cubic yttria, pair made of calcium on the yttrium site and fluorine on the oxygen site (Ca_Y–F_O), charge +1, spin 1/2, on the Y site with 6 O at a mean 2.28 Å, about C1 symmetry, nucleus: Ca with 5 O at 2.28 to 2.48 Å and 1 F at 2.43 Å, part of the defect, 2.48 Å from the atom with the most spin / PBEsol on HSE06 geometries / CQ(⁴³Ca) -4.39 MHz / integrated spin magnetization in the atom's Voronoi volume -0.001 electrons
adsorbate-free Al(111), O atom (bonded to 3 Al of the surface) of reacted Mo(CO)6 (split into C6MoO5 (on Al) and O (on Al)), coverage 0.91 per nm² / r2SCAN ΔSCF on r2SCAN+rVV10 geometries (remark: not checked against measurements; other products may be lower) / O 1s XPS chemical shift (work function of the adsorbate-free surface added) from O bound to C in gas-phase molybdenum hexacarbonyl -4.84 eV / initial-state part of the O 1s shift (relative to O bonded to C in gaseous hexacarbonylmolybdenum, after adding the adsorbate-free surface's work function) -2.47 eV / final-state (screening) part of the O 1s shift (relative to O bonded to C in gaseous hexacarbonylmolybdenum, after adding the adsorbate-free surface's work function) -2.37 eV
a-InZnO (In:Zn = 5:1), O atom (bonded to 4 In; 3.39 Å from the defect) at interstitial H (charge -1; as H on metal; nearest metals In at 1.8 Å, In at 1.9 Å, Zn at 2.2 Å, Zn at 3.5 Å and In at 3.5 Å) / r2SCAN (remark: not checked against measurements; a learned potential made the glass; usually not the lowest form at this charge; without the cell's charged background, about 0.2 eV higher per unit of positive charge; with the core hole its sign may differ) / initial-state chemical shift of the O 1s binding energy from its mean in the defect-free film -0.20 eV / initial-state chemical shift of the O 1s XPS binding energy from the same atom's defect-free value 0.23 eV
substitutionally In-doped MgZnO₂ (Pmc21, 12.5% of Zn sites, 2.6×10²¹ cm⁻³), ordered alloy, periodic array of neutral dopants, at the undoped r2SCAN lattice, no spin-orbit coupling / LAK on r2SCAN geometries (remark: the same calculation in HSE06 missed its lab check) / electron conductivity effective mass 0.618 m₀ / intraband plasma frequency 2.43 eV
amorphous In-Zn oxide (In:Zn = 1:2), O atom (bonded to 1 In and 3 Zn; 3.76 Å from the defect) at an O vacancy (charge 0; the missing O was bonded to 1 In and 3 Zn; nearest metals Zn at 1.7 Å, Zn at 1.8 Å, In at 2.2 Å, Zn at 2.7 Å and In at 3.0 Å) / r2SCAN (remark: such values missed their lab check; a learned potential made the glass; it may ionize in a larger cell; includes a lasting rearrangement of the glass) / ¹⁷O quadrupole coupling C_Q (eQV_zz/h) -1.52 MHz / quadrupole asymmetry parameter η 0.54
ordered Hf₀.₅Zr₀.₅O₂ (Pc), carbon on the oxygen site (C_O), on the O site with 1 Hf + 2 Zr neighbours at a mean 2.11 Å, net spin 0 μB at charge 0 and 1 μB at charge -1, in a metastable form at charge -1 / DD-r2SCAN (remark: one charge is never the lowest (negative U); a lower electronic state was found; such values missed their lab check) / vertical photoionisation energy for electron release from charge state -1 4.40 eV
ordered GeSe₀.₇₅S₀.₂₅ (P1̄), calcium on the germanium site (Ca_Ge), an ordered alloy, on the 2i site with 1 S + 2 Se neighbours at a mean 2.53 Å / r2SCAN+rVV10 / QTAIM charge of the Ca atom with the defect in the 0 charge state 1.50 e
rutile SnO2 (P42/mnm), In on Sn's site next to In on Sn's site, charge -1, spin 1/2, about Cs symmetry, nucleus: In with 6 O at 2.06 to 2.21 Å, part of the defect, 2.21 Å from the atom with the most spin / HSE06 (remark: the isotropic part lacks core polarization) / A(¹¹⁵In) principal value (smallest in magnitude) -55.2 MHz / A(¹¹⁵In) principal value (second largest in magnitude) -55.6 MHz / largest-magnitude principal value of the ¹¹⁵In hyperfine tensor -59.7 MHz
P-4m2 phase of Si₃Ge with carbon substituted for 1.04% of its silicon atoms (3.8×10²⁰ dopants per cm³), ordered alloy, periodic array of neutral dopants, site beside 4 Si, at the undoped r2SCAN lattice, a competing form, moved to the site beside 2 Si and 2 Ge, site symmetry mm2 / r2SCAN (remark: not checked against measurements) / relative energy ΔE with respect to the lowest-energy configuration of site symmetry -42m 0.26 eV / average distance from C to its nearest neighbors 2.070 angstrom / smallest interatomic separation between C and its nearest neighbors (NN) 2.007 angstrom / maximum nearest-neighbour distance of C 2.133 angstrom / C displacement from the substitutional site 0.04 angstrom
amorphous Ga-Zn oxide (Ga:Zn = 1:1), Ga atom (neighbours O at 1.82, 1.83, 1.85 and 1.88 Å; nearest metal Zn at 2.83 Å), defect-free, quenched sample 7 / r2SCAN (remark: not checked against measurements; a learned potential made the glass) / initial-state chemical shift of the Ga 1s binding energy from its mean in the defect-free film 0.02 eV
hydroxylated α-Al₂O₃(0001) surface with 15.3 bridging OH groups per nm², C atom (in a molecule with no bond to the surface; bonded to H, 2 C and Ru; one of 5 alike) of intact adsorbed (2,4-dimethylpentadienyl)(ethylcyclopentadienyl)ruthenium, coverage 0.73 per nm² / r2SCAN+rVV10 / internuclear distance of the carbon-hydrogen bond 1.08 angstrom / interatomic distance between bonded C atoms 1.43 angstrom / internuclear distance of the carbon-ruthenium bond 2.19 angstrom / perpendicular height above the outermost heavy atom of the adsorbate-free substrate 4.5 angstrom
copper(I) oxide (Cu₂O) (Pn3̄m), zinc on the copper site (Zn_Cu), net spin 0 μB at charge +1 and 1 μB at charge 0 / HSE06 / (1+/0) level relative to the valence band maximum 1.34 eV / (1+/0) level's depth below the conduction band minimum 0.69 eV
the reactant complex of the gas-phase abstraction Ru(dmbd)(CO)3 + O → Ru(CH3C(CH2)C(CH2)CH2)(CO)3 + OH, triplet; dmbd: 2,3-dimethylbutadiene / ωB97X-D3(BJ) / length of the C–H bond that is cleaved in the reaction 1.10 angstrom / C-H MBO (bond broken on reaction) 0.94 / O–H separation for the bond created by the reaction 2.13 angstrom / O-H Mayer bond order (bond formed by the reaction) 0.02
osmium monosilicide (OsSi) (Pm3̄m), free-standing [111] nanowire (d = 0.94 nm), 28 atoms per repeat, as Os14Si14 / RPBE on rescaled r2SCAN geometries (remark: not checked against measurements) / energy per atom relative to the bulk crystal at 0 K 0.687 eV atom⁻¹ / excess energy normalized by the nominal surface area at 0 K 2.00 J m⁻²
amorphous In-Ga-Zn oxide (In:Ga:Zn = 10:1:1), O atom (bonded to 4 In; 2.92 Å from the defect) at an O vacancy holding one H (charge -1; as H on metal; the missing O was bonded to 3 In; nearest metals In at 1.8 Å, In at 2.2 Å, In at 2.2 Å, In at 2.9 Å and In at 3.6 Å) / HSE06 on r2SCAN geometries (remark: such values missed their lab check; a learned potential made the glass; it may ionize in a larger cell; metals trap two of the electrons, and in HSE06 such forms are almost never as stable as charge +1) / ¹⁷O quadrupole coupling C_Q (eQV_zz/h) 3.13 MHz
β-gallium(III) oxide, pair made of indium on the gallium site and sulfur on the oxygen site (In_Ga–S_O), charge +1, spin 1/2, on the O site with 3 Ga at a mean 1.91 Å and the Ga site with 6 O at a mean 2.00 Å, about C1 symmetry, nucleus: S with 2 Ga at 2.23 to 2.34 Å, 1 O at 2.39 Å and 1 In at 2.53 Å, part of the defect and with the most spin / HSE06 (remark: this charge is never the stable one; the isotropic part lacks core polarization) / isotropic component of the sulfur-33 hyperfine interaction 107 MHz / dipolar part T of the ³³S hyperfine tensor (A∥ = A_iso + 2T) 47.9 MHz
Mg substituting for Al at the Σ5 (310)[001] symmetric tilt grain boundary in CsCl-type RhAl, one solute atom per 0.84 nm² / RPBE (remark: not checked against measurements) / Rice-Wang strengthening energy per solute atom (positive = strengthening, negative = embrittling), solute in its most stable site on either fracture surface -0.18 eV
gallium phosphide (GaP), pair made of oxygen on the phosphorus site and hydrogen at an interstitial site (O_P–Hᵢ), charge +1, spin 1/2, about Cs symmetry, nucleus: Ga with 4 P at 2.35 to 2.36 Å, 3.73 Å from the atom with the most spin, mean of 2 alike / PBEsol on HSE06 geometries (remark: this charge is never the stable one; the isotropic part lacks core polarization) / Fermi contact term for ⁶⁹Ga 65.3 MHz / ⁶⁹Ga anisotropic hyperfine parameter b (A∥ = a + 2b) 4.59 MHz
the aqueous half-reaction [Sn(C6H4O2)(OH)4]²⁻ + 2 H⁺ + 2 e⁻ ⇌ [Sn(C6H4O2)(OH)2]²⁻ + 2 H2O, ligand, in any protonation state: catecholate / ωB97M-V/C-PCM//B3LYP-D4 with no outer waters (remark: the same calculation in ωB97M-V/SMD missed its lab check) / standard electrode potential vs SHE -0.16 V
Zr(NMe2)4 adsorbed on hydroxylated bixbyite In2O3(111), with 3.4 bridging OH per nm², coverage 0.56 per nm², intact / ωB97M-V//r2SCAN+rVV10 (remark: not checked against measurements; at best metastable, as a reacted form is lower in r2SCAN+rVV10; a bond of the surface opens) / binding energy to the surface (negative if bound) -2.46 eV
bare cubic TaN(100), distorted, surface Ta atom (bonded to 5 N, and to Mo of the adsorbate; 0.5 Å below the adsorbate-free surface's top heavy atom) beside the adsorbed product of the step MoO2Cl2 → MoO2Cl* + Cl*, coverage 0.65 per nm² / PBEsol ΔSCF on r2SCAN+rVV10 geometries (remark: its lab check passed, but had no case like this; the thin slab distorts; the surface is metastable, as it has a lower form; the program warned about the relaxation's electronic state; the slab is probably too thin, so it may be 0.4 eV off; its calibration, in a metal, may not carry over; the product may have lower forms) / Ta 4f7/2 core-level binding energy (CLBE, Fermi-level reference, aligned to one measured peak) 23.34 eV
gaseous Ge(NMe2)2, name: bis(dimethylamido)germanium / CCSD(T)//ωB97X-D3(BJ) (remark: not checked against measurements) / ionisation energy (vertical) 7.70 eV / ionization energy (adiabatic) 7.43 eV / EA_ad 0.04 eV / anion vertical electron detachment energy (VEDE) 0.45 eV
α-quartz SiO2 (P3221), S on O's site / r2SCAN / QTAIM charge of the S atom with the defect in the +2 charge state -0.18 e
bilayer WSSe with the S–S interface (Se–W–S/S–W–Se) and AbA BcB stacking, under a vertical pressure of 2 GPa, sites lettered from the bottom, anions in capitals / rev-vdW-DF2 (remark: not checked against measurements) / electrostatic potential difference (vacuum above minus vacuum below) -103.9 mV / interlayer shear mode of rigid layers 21.6 cm^-1 / out-of-plane rigid-layer mode frequency 37.6 cm^-1 / K-point splitting of the top two valence bands 113 meV / site-averaged interlayer electrostatic potential difference φ_upper − φ_lower -102.9 mV